## individual Rh atom on an uncovered GaAs(110) substrate
transition-state theory on r2SCAN+rVV10 results
remark: this method missed its lab check on barriers; it lies within the top layers, so is no ordinary adatom
site-to-site jump frequency per path along the second-easiest direction at 25 °C: 3.4e-19 s⁻¹
site-to-site jump frequency per path along the second-easiest direction at 100 °C: 5.1e-13 s⁻¹
site-to-site jump frequency per path along the second-easiest direction at 250 °C: 5.6e-06 s⁻¹
site-to-site jump frequency per path along the second-easiest direction at 400 °C: 0.045 s⁻¹

## Al2Y (space group Fd-3m), randomly placed Al atoms on Y sites, 5.9 per 100 lattice sites, or 18% of the Y sites, atoms at rest, averaged over directions
LDA + Kubo-Greenwood on PBEsol geometries results
remark: not checked against measurements
electrical resistivity in the T → 0 limit: 93.2 μΩ-cm
residual electrical resistivity normalized by defect concentration: 16 μΩ cm per % of sites

## α-cristobalite SiO₂(101) surface with 4.9 single silanol groups per nm², N atom (in C6H16MoN3; bonded to 2 C and Mo) of the adsorbed product of the step O-Mo(NtBu)2(NMe2)* → O-Mo(NtBu)(NMe2)(NH)* + Me2C=CH2 (earlier: Mo(NtBu)2(NMe2)2 binds at O-H and loses NMe2 as HNMe2), coverage 0.61 × 10¹⁴ cm⁻²
r2SCAN ΔSCF on r2SCAN+rVV10 geometries results
remark: not checked against measurements; the product may have lower forms
core-level N 1s binding-energy shift (relative to N bonded to 2 C and Mo in gaseous Mo(NtBu)2(NMe2)2): 1.07 eV
initial-state part of the N 1s shift (relative to N bonded to 2 C and Mo in gaseous Mo(NtBu)2(NMe2)2): 1.56 eV
final-state (screening) part of the N 1s shift (relative to N bonded to 2 C and Mo in gaseous Mo(NtBu)2(NMe2)2): -0.49 eV

## a free-standing (110) film of 8 cation layers cut from polar orthorhombic (Pca21) Hf0.5Zr0.5O2, polar axis c, Hf and Zr in alternate planes, with 3 HF taken up on each face per 37 Å² cell
r2SCAN on r2SCAN+rVV10 geometries results
remark: not checked against measurements; sensitive to the arrangement of H
absolute value of the vacuum-level discontinuity across the film: 0.00 eV

## bixbyite In₂O₃, Al_In, at the In site with 6 O neighbors (average distance 2.18 Å), spin moment 1 μB in the +1 charge state and 0 μB in the 0 charge state, with the +1 charge state in a metastable structure
HSE06 results
remark: from an extrapolated curve; such barriers missed their lab check, and real ones can be far lower
Marcus-theory energy barrier to electron capture, initial charge +1: 0.46 eV

## amorphous InGaZnO₄ with a low mass density of 5.24 g cm⁻³, In atom (neighbours O at 2.10, 2.14, 2.18, 2.20, 2.22 and 2.28 Å; nearest metal Ga at 2.86 Å; 4.01 Å from the defect) at an O vacancy (charge +1; the missing O was bonded to 2 In and 1 Ga; nearest metals In at 2.4 Å, In at 2.5 Å, Ga at 3.1 Å, Ga at 3.1 Å and In at 3.5 Å)
LAK on r2SCAN geometries results
remark: a learned potential made the glass; this form is never the stable one in HSE06
s-like net spin within the atom's PAW radius: 0.005 electrons
p component of the local spin magnetization in the PAW sphere: 0.002 electrons
on-site d spin population (PAW sphere): 0.001 electrons

## amorphous In-Ga-Zn oxide (In:Ga:Zn = 2:1:2), O atom (bonded to 2 In and 2 Ga; 2.43 Å from the defect) at an O vacancy (charge 0; the missing O was bonded to 1 In and 2 Ga; nearest metals Ga at 1.2 Å, In at 1.9 Å, Ga at 2.1 Å, Ga at 3.3 Å and Zn at 3.4 Å)
r2SCAN results
remark: not checked against measurements; a learned potential made the glass; it may ionize in a larger cell; with the core hole its sign may differ
initial-state chemical shift of the O 1s binding energy from its mean in the defect-free film: -0.10 eV
ΔEB(O 1s, initial state) with respect to the same site in the defect-free cell: 0.39 eV

## gas-phase dissociative ionization e⁻ + V(NEtMe)2 → V(NEtMe) + NEtMe⁺ (rearranged) + 2 e⁻
B2GP-PLYP-D3(BJ)//ωB97X-D3(BJ) results
remark: not checked against measurements
thermodynamic energy threshold E_thr at 0 K: 8.50 eV

## Pca2₁ ZrO₂ with Y on 12.5% and Nb on 12.5% of the cation sites, fully relaxed, single Zr₂₄Y₄Nb₄O₆₄ SQS
r2SCAN+rVV10 results
average AIM (Bader) charge of Y: 2.25 e
average AIM (Bader) charge of Zr: 2.69 e
average AIM (Bader) charge of Nb: 2.87 e
average AIM (Bader) charge of O: -1.33 e

## Mo(110)-(2×1) with 0.5 ML of O in threefold hollow sites, O atom (bonded to C; O-C 1.13 Å) of intact adsorbed Mo(CO)6, coverage 0.89 × 10¹⁴ cm⁻²
r2SCAN ΔSCF on r2SCAN+rVV10 geometries results
remark: its lab check passed, but had no case like this; at best metastable, as a reacted form is lower
O 1s core-level binding energy relative to EF (calibrated against one experimental peak): 533.09 eV

## AlN, Be_Al, ground-state configuration in each charge state
HSE06 results
remark: not checked against measurements
defect level E(0/-1) − Ev, hydrostatic strain with ΔV/V₀ = -1.5%: 0.949 eV
defect level E(0/-1) − Ev, hydrostatic strain with ΔV/V₀ = +1.5%: 1.034 eV
(0/-1) charge transition level above the VBM at -2% biaxial strain in the (001) plane: 1.139 eV
(0/-1) charge transition level above the VBM at +2% biaxial strain in the (001) plane: 0.814 eV
ε(0/-1) − E_VBM under [100] uniaxial stress at -1% strain: 1.024 eV
ε(0/-1) − E_VBM under [100] uniaxial stress at +1% strain: 0.959 eV

## alpha-Al2O3 (space group R-3c), C on Al's site next to Si on Al's site, charge +2, C3 symmetry
PBEsol at r2SCAN's lattice results
C–O separation averaged over 3 neighbours of the defect's carbon atom (80-site supercell, single-k-point sampling): 1.303 Å
Si–O separation averaged over 3 neighbours of the defect's silicon atom (80-site supercell, single-k-point sampling): 1.777 Å

## aqueous cleavage of the Si-C bond of Si(OH)3-CH=CH2 (a cluster model of a low-k film, as made or after a plasma) by F⁻, 1 M etchant, 3 more waters treated explicitly, associative channel
ωB97M-V/C-PCM//B3LYP-D4 results
remark: this method missed its lab check
free energy of the pre-reaction complex with respect to the isolated reactants at 25 °C: 8.4 kJ mol⁻¹
G_rel of the 1st TS (forming Si–F bond, 25 °C, zero at separated reactants): 48.9 kJ mol⁻¹
G_rel of the intermediate (adduct, 25 °C, separated reactants as reference): 32.5 kJ mol⁻¹
ΔG(25 °C) for separated reactants → TS2 (2 H transfers accompanying Si–C cleavage): 133.7 kJ mol⁻¹
G(product complex) − G(separated reactants) at 25 °C: -62.6 kJ mol⁻¹

## two-atom system of uncharged Ta and W in free space, energy: CM frame, scattering: classical, potential: repulsive part, state: lowest found
scalar-relativistic LDA results
remark: not checked against measurements
σMT(E = 100 eV): 4.84 Å²
σMT(E = 300 eV): 3.38 Å²
σMT(E = 1000 eV): 2.09 Å²
σMT(E = 3000 eV): 1.25 Å²

## clean Co(0001), ordered monolayer of the thiol C12H23F3S (R-SH → RS* + ½ H2, R = 12,12,12-trifluorododecyl), Γ = 3.81 molecules nm⁻², 1/cell
r2SCAN+rVV10 on rev-vdW-DF2 geometries results
remark: this kind of calculation missed its lab check; such changes were mostly too negative
work function change upon coating: -1.14 eV

## the aqueous equilibrium [Ni(C2O4)(H2O)4] + C2O4²⁻ ⇌ [Ni(C2O4)2(H2O)2]²⁻ + 2 H2O, ligand, in any protonation state: oxalate
PBE0-D3(BJ)/SMD//B3LYP-D4 with 12 explicit outer waters results
remark: the same calculation in ωB97M-V/SMD missed its lab check; the method's mean absolute error on like measurements is 2.2 log units
log₁₀ K_bind (25 °C): 4.9

## amorphous phase of In-Ga-Zn-O with 10:1:1 cation stoichiometry, In atom (bonded to 5 O at 2.08 to 2.19 Å) (the lower in coupling of 2 such), pristine, quenched model 4
r2SCAN results
remark: such values missed their lab check, which had only other elements; a learned potential made the glass; the sign means little, as η is near 1
QCC C_Q for In-115: 191 MHz
quadrupolar asymmetry: 0.94

## oxidative addition RhCl(CO)(g) + HI(g) → RhHClI(CO)(g)
PW6B95-D3(BJ)//ωB97X-D3(BJ) results
remark: the same calculation in ωB97M-V missed its lab check on transition metals' reaction enthalpies
enthalpy change from reactants to products at 298 K: -131.2 kJ mol⁻¹

## single N-for-O substitution in an amorphous oxide with cation composition In:Ga:Zn = 1:3:2, at the oxygen site whose three bonds to gallium measured 1.87, 1.87 and 1.88 Å before defect formation
HISS results
remark: a learned potential made the glass; not checked against measurements, and a related check on crystals missed; a single hole may be bound too weakly; one site in one model
(+/0) defect level below the bottom of the conduction band: 2.43 eV
(0/-) defect level below the bottom of the conduction band: 1.32 eV
(+/0) defect level above the top of the valence band: 1.41 eV
(0/-) defect level above the top of the valence band: 2.53 eV

## H/Cu(111) with 18.2 H atoms nm⁻² adsorbed on the originally clean surface, reaction H(g) → H(surface), in-plane supercell area: 0.66 nm2
rev-vdW-DF2//r2SCAN+rVV10 results
remark: r2SCAN+rVV10 missed its lab check
mean energy of reaction for building up this coverage from zero: -2.52 eV

## clean Si(100)-p(2×2) with buckled dimers, B2H6 adsorbed, 1.18 nm² periodic slab model
r2SCAN+rVV10 results
molecular E_ads, negative for exothermic adsorption: -0.42 eV

## normal Zn-O bond near the interface of a-HfO₂ on a-InGaZn₄O₇, 1.9 Å into the amorphous InGaZn4O7 from interface 2, total charge 0, reaction: Zn-O + H2 → Zn-H + H-O
RPBE results
remark: one path at one site in one model; may include a change elsewhere in the stack; not checked against measurements
Ea,fwd: 0.78 eV
reverse activation energy: 0.26 eV
energy difference between final and initial states, E_f − Ei: 0.53 eV

## Zr3Si (space group P42/n)
r2SCAN+rVV10//rev-vdW-DF2 results
remark: not checked against measurements
harmonic-level free energy change on formation from the elements at 200 °C: -0.607 eV per atom
harmonic-level free energy change on formation from the elements at 300 °C: -0.605 eV per atom
harmonic-level free energy change on formation from the elements at 400 °C: -0.602 eV per atom

## Al(C₂H₅)₂* dissociation into Al(C₂H₅)* and C₂H₅* on the Al-terminated θ-CuAl₂(001) surface
harmonic transition-state theory on r2SCAN+rVV10//rev-vdW-DF2 results
remark: the same calculation in rev-vdW-DF2 missed its lab check on barriers
decadic logarithm of the forward rate coefficient in s⁻¹ at 200 °C: 10.9
decadic logarithm of the forward rate coefficient in s⁻¹ at 300 °C: 11.2
decadic logarithm of the forward rate coefficient in s⁻¹ at 400 °C: 11.4
base-10 logarithm of the per-site reverse rate constant in s⁻¹ at 300 °C and unit coverages: 9.5

## gaseous BCl(OtBu), name: (tert-butoxo)chloroboron
ωB97X-D3(BJ) results
distance between B and Cl: 1.756 Å
distance between B and O: 1.325 Å
angle between the B–Cl and B–O bonds: 122 °

## gas-phase reaction TeMe(iPr) → TeMe + iPr
a collision-limit estimate on r2SCAN-D4//PBE0-D3(BJ) results
remark: not checked against measurements; spin-orbit coupling is treated only roughly
log10 of the upper limit to the high-pressure-limit rate constant (s⁻¹) at 200 °C: -0.9
log10 of the upper limit to the high-pressure-limit rate constant (s⁻¹) at 300 °C: 2.5
log10 of the upper limit to the high-pressure-limit rate constant (s⁻¹) at 400 °C: 4.9

## a-SiOₓ (x = 1.75, Si₄₀O₇₀ model), reaction Si-Si + HF → Si-F + H-Si of one molecule with one Si-Si bond, at a 2.32 Å bond chosen as representative, where the Si under attack is bound to 3 O and 1 Si and the departing Si to 3 O and 1 Si, the latter's back bonds at 104°, 114° and 115° to the bond
PBE0-D3(BJ) on r2SCAN+rVV10 geometries results
remark: the glass is a bond-switching model
calculated Γ-point band gap of the cell before the molecule is introduced: 6.54 eV
calculated Γ-point band gap of the supercell in the pre-reaction complex: 6.53 eV
calculated zone-center band gap of the transition-state supercell: 6.61 eV
calculated Γ-point electronic gap of the cell in the reaction's final state: 6.58 eV

## the gas-phase dissociative electron attachment e⁻ + WO2Cl → WOCl⁻ + O
r2SCAN-D4//ωB97X-D3(BJ) results
remark: not checked against measurements; a ground state's spin is unsure
thermodynamic energy threshold E_thr at 0 K: 5.83 eV

## Me-amd adsorbed on Ni/Si-terminated NiSi(111), Me-amd: N,N'-dimethylacetamidinate
rev-vdW-DF2 results
remark: this method missed its lab check
formation energy referenced to gas-phase CH₄, NH₃ and H₂: 2.38 eV

## free-standing HfO₂ slab (parent phase: monoclinic P21/c, orientation: (1̄01), cation layers: 8), double-sided NH₃ adsorption, 1 per side per 35 Å² cell
r2SCAN+rVV10 results
remark: not checked against measurements; sensitive to the arrangement of H
mean Bader charge of the cations in cation layer 1 from the higher-vacuum-level face: 2.61 e
mean Bader charge of the cations in cation layer 2 from the higher-vacuum-level face: 2.65 e
mean Bader charge of the cations in cation layer 3 from the higher-vacuum-level face: 2.65 e
mean Bader charge of the cations in cation layer 4 from the higher-vacuum-level face: 2.65 e
mean Bader charge of the cations in cation layer 5 from the higher-vacuum-level face: 2.65 e
mean Bader charge of the cations in cation layer 6 from the higher-vacuum-level face: 2.65 e

## O adsorbed on clean RuAl(110), coverage 8.0 nm⁻², reaction 1/2 O2(g) → O(surface), in-plane supercell area: 1.00 nm2
rev-vdW-DF2//r2SCAN+rVV10 results
remark: r2SCAN+rVV10 missed its lab check; a rebuilt layer, which a real surface needn't reach; r2SCAN+rVV10's magnetism here may be an artefact
mean energy of reaction for building up this coverage from zero: -3.67 eV
ΔEr averaged over the coverage interval starting at 4.0 nm⁻² and ending at this coverage: -4.18 eV

## Ag_4 on clean Ge(100)-p(2×2) with buckled dimers, lowest-energy geometry found, no chemical reaction with the support
rev-vdW-DF2 results
remark: the same calculation in r2SCAN+rVV10 missed its lab check
E_form per atom (vs. bulk metal): 0.42 eV
energy released per atom on forming the adsorbed cluster from free gas-phase atoms (positive if exothermic): 2.35 eV
E_2 + E_2 − EN (adsorbed clusters, N the total number of atoms): 0.50 eV